First-principles data

At the evGW@r2SCAN level, Ga$_{3}$BP$_{4}$ (R3m) (uniaxially strained by +1% along [0001]) shows a computed smallest valence-to-conduction band gap at the same k-point of 1.821 eV.